First-principles data

formula; space group; theory; theoretical E_g (direct) [eV]
ordered Ge0.6Si0.4; R-3m; HSE06 hybrid DFT; 1.404